Formula, Symmetry, Case, Functional, Remark, Result
monoclinic gallium(III) oxide, -, "Se at the O position, on the O site with 3 Ga neighbours at a mean 1.91 Å, net spin 1 μB at charge +3 and 0 μB at charge +2", HSE06, "one charge is never the lowest (negative U); such barriers missed their lab check, and real ones can be far lower", "E_b,n (classical, CC diagram, q = +3 before capture) 0.81 eV; Marcus barrier height for electron trapping at the defect with charge +3 1.13 eV"
monoclinic ZrO2, P21/c, "Cl on O's site, on the O site with 3 Zr neighbours at a mean 2.09 Å, net spin 0 μB at charge +3 and 1 μB at charge +2, in a metastable form at charge +2", HISS, "it has rearranged away from the named sites; the same atoms are lower as another defect; one charge is never the lowest (negative U); one vibration describes it poorly; the host also self-traps holes; such barriers missed their lab check, and real ones can be far lower", classical barrier for hole capture at charge state +2 (configuration-coordinate diagram) 0.58 eV
indium(III) phosphide, -, "P-on-In antisite, net spin 0 μB at charge +2 and 1 μB at charge +1", HSE06, "from an extrapolated curve; such barriers missed their lab check, and real ones can be far lower", "E_b,n (classical, CC diagram, q = +2 before capture) 0.02 eV"
cubic Y2O3, Ia-3, "interstitial O, net spin 0 μB at charge 0 and 1 μB at charge -1, in a metastable form at charge 0", DD-r2SCAN, "a lower electronic state was found; one charge is never the lowest (negative U); one vibration describes it poorly; such barriers missed their lab check, and real ones can be far lower", "E_b,n (classical, CC diagram, q = 0 before capture) 0.06 eV"
germanium, -, "C substitutional adjacent to a P substitutional, net spin 0 μB at charge +1 and 1 μB at charge 0", HISS, "a lower electronic state was found; the pair isn't bound at some charges; one vibration describes it poorly; from an extrapolated curve; such barriers missed their lab check, and real ones can be far lower", "E_b,n (classical, CC diagram, q = +1 before capture) 0.04 eV; Marcus barrier height for electron trapping at the defect with charge +1 0.01 eV; ΔE_b for h⁺ capture (Marcus), initial charge state 0 0.06 eV"
bixbyite indium(III) oxide, "Ia-3, No. 206", "Te at the O position, net spin 0 μB at charge +2 and 1 μB at charge +1", r2SCAN, "one charge is never the lowest (negative U); the host also self-traps holes; such barriers missed their lab check, and real ones can be far lower", classical barrier for hole capture at charge state +1 (configuration-coordinate diagram) 0.06 eV
IGZO, "P2/m, No. 10", "Hf at the In position adjacent to an interstitial F atom, with its cations ordered, on the In site with 6 O neighbours at a mean 2.19 Å, net spin 0 μB at charge +2 and 1 μB at charge +1", DD-r2SCAN, "the same atoms are lower as another defect; a lower electronic state was found; from an extrapolated curve; such barriers missed their lab check, and real ones can be far lower", "E_b,n (classical, CC diagram, q = +2 before capture) 0.03 eV"
tetragonal rutile stannic oxide, -, "P at the O position, net spin 1 μB at charge +4 and 0 μB at charge +3", HSE06, "it has rearranged away from the named sites; one charge is never the lowest (negative U); the same atoms are lower as another defect; an unsure charge correction; such barriers missed their lab check, and real ones can be far lower", classical barrier for hole capture at charge state +3 (configuration-coordinate diagram) 1.16 eV
monoclinic hafnia, "P2_1/c, No. 14", "missing O atom adjacent to an interstitial H atom, on the O site with 4 Hf neighbours at a mean 2.20 Å, net spin 1 μB at charge 0 and 0 μB at charge -1, in a metastable form at charge 0", r2SCAN, "one charge is never the lowest (negative U); one vibration describes it poorly; from an extrapolated curve; such barriers missed their lab check, and real ones can be far lower", "E_b,n (classical, CC diagram, q = 0 before capture) 0.15 eV; Marcus barrier height for electron trapping at the defect with charge 0 0.11 eV"
magnesia, -, "Fe at the Mg position, net spin 4 μB at charge +2 and 5 μB at charge +1", DD-r2SCAN, "from an extrapolated curve; such barriers missed their lab check, and real ones can be far lower", "classical barrier for hole capture at charge state +1 (configuration-coordinate diagram) 0.08 eV; ΔE_b for h⁺ capture (Marcus), initial charge state +1 0.09 eV"
boron nitride, "F-43m, No. 216", "Fe at the B position, net spin 5 μB at charge 0 and 4 μB at charge -1", r2SCAN, "such barriers missed their lab check, and real ones can be far lower", "E_b,n (classical, CC diagram, q = 0 before capture) 2.12 eV; Marcus barrier height for electron trapping at the defect with charge 0 2.15 eV"
alpha-quartz SiO2, P3221, "Zr on Si's site next to interstitial O, net spin 1 μB at charge -1 and 0 μB at charge -2, in a metastable form at charge -2", HSE06, "the carrier changes its orbital on the way; one vibration describes it poorly; such barriers missed their lab check, and real ones can be far lower", "E_b,n (classical, CC diagram, q = -1 before capture) 0.57 eV; Marcus barrier height for electron trapping at the defect with charge -1 0.15 eV"